Formula; System; Functional; Remark; Result
CO/β-Si3N4(0001) with 6.0 F nm⁻² and 6.0 NH nm⁻²; 0.67 intact molecules per nm²; rev-vdW-DF2//r2SCAN+rVV10; not checked against measurements; adsorption energy (negative if bound) -0.17 eV
Rh(211) slab with adsorbed atomic F; -; rev-vdW-DF2; this method missed its lab check; "adsorption energy E_ads (negative = bound) -4.31 eV; formation energy relative to HF(g) and H2(g) -0.42 eV"
CH3NC(CH3)NCH2 adsorbate on the Al3Sc(111) slab with mixed Al–Sc termination and a pre-existing N adlayer of 12.1 atoms/nm²; 1.16 nm² surface supercell; optB88-vdW//rev-vdW-DF2; "the same calculation in rev-vdW-DF2 missed its lab check on clean surfaces; the surface itself rearranges; the layer has a lower arrangement that the search missed; may include a further rebuilding of the surface"; "adsorption energy E_ads (negative = bound) -4.56 eV; change in adsorbate binding energy from the clean surface (positive = weakened, negative = strengthened) -1.43 eV"
atomic F adsorbed on Mo(110), with half a layer of O in threefold hollows (2×1); coverage 0.89 per nm²; r2SCAN+rVV10; not checked against measurements; "adsorption energy (negative if bound) -4.90 eV; E(adsorbate/surface) − E(surface) − ½E(F2) -4.04 eV"
adsorbed TaCl5 on unpassivated Si(100) with a p(2×2) buckled-dimer reconstruction; 0.85 intact molecules per nm²; HSE06-D3//r2SCAN+rVV10; "the same calculation in r2SCAN+rVV10 missed its lab check; partly dissociated, with a bond stretched by over 18%; at best metastable, as a reacted form is lower in r2SCAN+rVV10"; adsorption energy (negative if bound) -2.50 eV
Ru(EtCp)2 adsorbed on Al-terminated RuAl(100) precovered with 4.3 C2H5 per nm²; 1.61 nm² surface supercell; r2SCAN+rVV10//rev-vdW-DF2; the same calculation in rev-vdW-DF2 missed its lab check on clean surfaces; "adsorption energy E_ads (negative = bound) -0.73 eV; change in adsorbate binding energy from the clean surface (positive = weakened, negative = strengthened) 0.06 eV"
amorphous SiO2 bearing 4.1 Si-CH3 per nm², with adsorbed H2S; 0.69 intact molecules per nm²; rev-vdW-DF2//r2SCAN+rVV10; "not checked against measurements; one small patch, and a learned potential made the glass"; adsorption energy (negative if bound) -0.37 eV
cyclo-CH(CH2CH3)CH2CH2CH2CH2 adsorption structure on CoAl(110) with Al/Co surface termination; -; rev-vdW-DF2; this method missed its lab check; "adsorption energy E_ads (negative = bound) -0.73 eV; formation energy relative to CH4(g) and H2(g) 3.91 eV"